1. sinoite (Si2N2O), C_{N}-C_{N}, charge 0, spin 1, about C1 symmetry: hybrid DFT (HSE06) (remark: such values missed their lab check; not corrected for spin contamination) D_SS 2799 MHz, magnitude of the zero-field splitting parameter E (spin-spin contribution only) 628 MHz
2. 4H-SiC, Ti_{Si}-Mg_{Si}, 4H polytype, charge 0, spin 1, on the quasi-cubic site of Si and the quasi-cubic site of Si, about C1 symmetry: hybrid DFT (HSE06) (remark: such values missed their lab check; the ground state is unsure; not corrected for spin contamination; D's sign means little) D_SS 1476 MHz, magnitude of the zero-field splitting parameter E (spin-spin contribution only) 419 MHz